{"compound": "rock-salt LuSe", "space_group": "Fm-3m", "system": "(110) surface, 5.9 Å film", "method": "PBE", "density of states within about 0.2 eV of the Fermi level [states/eV per atom]": 0.606}
{"compound": "Mn3Si", "space_group": "Fm-3m", "system": "(110) surface, 5.9 Å film", "method": "PBEsol", "remark": "doubtful", "surface energy [J/m2]": 2.71}
{"compound": "Ga2InBaNaP4", "space_group": "P-42m", "method": "PBE", "remark": "doubtful: the cell and its end members may not have kept one structure", "energy of mixing from NaBaIn3P4 and NaBaGa3P4 in the P-43m structure [meV/atom]": -12.73}
{"compound": "Zr2CN(110) surface", "space_group": "P4/mmm", "system": "9.2-Å-thick slab", "method": "r²SCAN+SOC", "work function [eV]": 2.85}
{"compound": "GaTiSb(100) surface", "space_group": "Fdd2", "system": "4.0-Å-thick slab", "method": "rev-vdW-DF2", "theoretical band gap [eV]": 0.00}
{"compound": "AlTi4Si4Ge3", "space_group": "C2", "method": "r2SCAN", "volume [Å³/atom]": 15.0}
{"compound": "IrCuAl4", "space_group": "R-3m", "system": "(11-20) surface, 6.2 Å film", "method": "PBE", "mean distance to the nearest neighbour [Å]": 2.478, "distance between the film's outermost nuclei [Å]": 4.108, "shortest distance between two atoms [Å]": 2.461}
{"compound": "CoSe", "space_group": "P63/mmc", "system": "(10-10) surface, 9.2 Å film", "method": "PBEsol", "mean distance to the nearest neighbour [Å]": 2.352, "distance between the film's outermost nuclei [Å]": 8.038, "shortest distance between two atoms [Å]": 2.314}
{"compound": "RbKSr6", "space_group": "P-6m2", "method": "PBEsol", "density of states within about 0.4 eV of the Fermi level [states/eV per atom]": 1.159}
{"compound": "α-quartz SiO2", "space_group": "P3221", "system": "(0001) surface, 5.5 Å film", "method": "LAK", "electron affinity [eV]": 4.63, "lab value": "SiO2 (phase not stated): electron affinity 0.9 eV"}
{"compound": "Nb3TaN4(100) surface", "space_group": "Imm2", "system": "5.9-Å-thick slab", "method": "SevenNet-0 (machine-learned potential)", "surface energy [J/m2]": 1.62}
{"compound": "NbVO5", "space_group": "Cm", "system": "(010) surface, 9.2 Å film", "method": "r²SCAN+rVV10", "theoretical smallest direct gap [eV]": 2.203}
{"compound": "Ga3P2As", "space_group": "Imm2", "system": "(010) surface, 5.8 Å film", "method": "PBEsol", "mean distance to the nearest neighbour [Å]": 2.360, "distance between the film's outermost nuclei [Å]": 4.317, "shortest distance between two atoms [Å]": 2.330}
{"compound": "Y4SbAsS3", "space_group": "P-6m2", "method": "SevenNet-l3i5 (machine-learned potential)", "shear modulus (Hill average) [GPa]": 18.41, "Young's modulus (Hill average) [GPa]": 50.12, "elastic constant C11 [GPa]": 80.96, "elastic constant C12 [GPa]": 61.58, "elastic constant C13 [GPa]": 38.82, "elastic constant C33 [GPa]": 101.8}
{"compound": "rutile-type CoF2(100) surface", "system": "9.2-Å-thick slab", "method": "PBE+U", "remark": "doubtful: it includes the strain energy of another functional's geometry", "surface energy [J/m2]": 0.61}
{"compound": "tetragonal scheelite BiVO4", "space_group": "I41/a", "system": "neutral V interstitial, 24-atom cell", "method": "PBEsol", "net spin moment of the cell [μB]": 1, "largest spin moment on one atom [μB]": 0.912}
{"compound": "rock salt SiC(001) surface", "space_group": "Fm-3m", "system": "16.2-Å-thick slab", "method": "LDA", "work function [eV]": 4.79, "lab value": "SiC (phase not stated): work function 3.5 eV (apparent (Richardson) work function, thermionic emission)"}
{"compound": "Ag3Au(0001) surface", "space_group": "P6_3/mmc", "system": "7.2-Å-thick slab", "method": "PW91", "remark": "doubtful: it includes the strain energy of another functional's geometry", "surface energy [J/m2]": 0.75}
{"compound": "MnP-type NiSi", "space_group": "Pnma", "system": "Al substituting for Si, 1 in 16", "method": "RPBE", "remark": "doubtful: it includes the strain energy of another functional's geometry", "substitution energy [eV]": -0.20}
{"compound": "CoNiTi2O6", "space_group": "R3", "method": "HSE03", "remark": "not the ground state", "net magnetic moment [μB/atom]": 0.50}
{"compound": "InGaO3", "space_group": "R3c", "system": "Ge substituting for In, 1 in 8", "method": "optB88-vdW", "remark": "doubtful: it includes the strain energy of another functional's geometry", "substitution energy [eV]": 1.18}
{"compound": "NbSSe", "space_group": "R3m", "method": "LDA (VWN)", "density of states within about 0.2 eV of the Fermi level [states/eV per atom]": 0.889, "mean Fermi velocity [10⁵ m/s]": 2.325}
{"compound": "SnWMoTiS8", "space_group": "P-1", "method": "GFN1-xTB (tight binding)", "transverse speed of sound in a polycrystal [km/s]": 2.103, "elastic Debye temperature [K]": 259.4}
{"compound": "MgLiH3(11-20) surface", "space_group": "R3c", "system": "7.4-Å-thick slab", "method": "HSE06", "electron affinity [eV]": 2.10}
{"compound": "TaSi3C2Ge2", "space_group": "Pm", "method": "PBE", "lattice constant a [Å]": 5.128, "lattice constant b [Å]": 2.994, "lattice constant c [Å]": 7.624}
{"compound": "GeSn2N4", "space_group": "P21/m", "system": "(010) surface, 6.6 Å film", "method": "r²SCAN+D3(BJ)", "electron affinity [eV]": 5.37}
{"compound": "MgZnCl4", "system": "Cu substituting for Zn in a sheet, 25% Cu", "method": "HSE06+D3(BJ)", "theoretical widest gap near the Fermi level [eV]": 3.073, "theoretical gap between filled and empty levels [eV]": 2.928, "net spin moment of the cell [μB]": 1, "largest spin moment on one atom [μB]": 0.657}
{"compound": "Al3Ga2P5", "space_group": "Cm", "system": "neutral Ga vacancy defect (VGa) (site 1 of 2), 30-atom host supercell", "method": "LDA", "remark": "doubtful: the moment doesn't fit the electron count, so bands are partly filled on this k-mesh", "net spin moment of the cell [μB]": 1.205, "largest spin moment on one atom [μB]": 0.144}
{"compound": "Cd2Zn2Te3Se", "space_group": "R3m", "method": "PET-OMAD-S (machine-learned potential)", "remark": "doubtful: the cell and its end members may not have kept one structure", "energy of mixing from CdZnSe2 and CdZnTe2 in the R3m structure [meV/atom]": -1.128}
{"compound": "Ru2ThB2(001) surface", "space_group": "Fddd", "system": "5.0-Å-thick slab", "method": "PBEsol", "surface energy [J/m2]": 2.43}
{"compound": "CoNiB2", "space_group": "C2/m", "system": "(100) surface, 7.2 Å film", "method": "PBEsol", "density of states within about 0.2 eV of the Fermi level [states/eV per atom]": 0.614}
{"compound": "K2NiF4", "space_group": "Fmmm", "system": "neutral H interstitial, 28-atom cell", "method": "r2SCAN", "remark": "doubtful", "net spin moment of the cell [μB]": 0.422, "largest spin moment on one atom [μB]": 1.680}